When the etch step (*CH2)2(*O)SiF + CH3F(g) → (*CH2)2SiF2 + *OCH3 (CH3F breaking the Si-O back bond; CH2 in place of two of the site's O neighbours) on single-silanol-terminated (101) surface of α-cristobalite SiO2 with a hydroxyl density of 4.9 nm⁻² (1.63 nm² slab model) is calculated with r2SCAN+rVV10, the pre-reaction highest occupied energy level of the slab with respect to vacuum is -7.67 eV, the LUMO level of the slab before the etch step (E_vac = 0) is -1.38 eV, the slab HOMO energy vs. vacuum after reaction, with any gas-phase product removed is -7.48 eV and the position of the slab's lowest empty electronic level after the step and loss of any gaseous product (vacuum level set to zero) is -1.38 eV.

We ran r2SCAN+rVV10 on the reaction N-H* + SiH2Me2 → N-SiHMe2* + H2 (first ligand exchange) on β-Si3N4(0001) surface with 6.0 NH2/nm² and 6.0 NH/nm² (lateral cell size 1.50 nm²) and found that its vacuum-aligned highest occupied eigenvalue of the initial slab is -4.24 eV, its vacuum-aligned lowest empty level of the slab before the surface reaction is -0.54 eV and its change in the slab's outward dipole per supercell on going from the initial surface to the saddle point is -0.47 e Å.

When the etch step (*Ge)SiI3 + H(g) → *Ge• + SiHI3(g) (H• breaking the last Si-Ge back bond, from the Si side) on (111)-oriented germanium in which every top surface atom carries one H atom (1.25 nm² slab model) is calculated with r2SCAN+rVV10 (remark: its k-points omit Γ, so the gap may be too wide), the pre-reaction highest occupied energy level of the slab with respect to vacuum is -4.91 eV, the LUMO level of the slab before the etch step (E_vac = 0) is -3.42 eV and the slab HOMO energy vs. vacuum after reaction, with any gas-phase product removed is -4.71 eV.